DFT results

With GGA-PBEsol, we obtain for SrCaSSe (space group No. 160) a single-crystal elastic constant C33 of 88.53 GPa, a single-crystal elastic constant C44 of 42.62 GPa, a Poisson's ratio from the Hill-averaged bulk and shear moduli of 0.233, a longitudinal wave velocity of the polycrystalline aggregate of 5.076 km s⁻¹, a transverse elastic wave velocity in the polycrystal of 2.997 km s⁻¹ and an elastic Debye temperature θ_D of 333.7 K.
With GGA-PBEsol, we obtain for LaCuP (space group No. 194) (remark: without LO-TO splitting) a highest phonon wavenumber at q = 0 (without LO–TO splitting) of 318 cm^-1.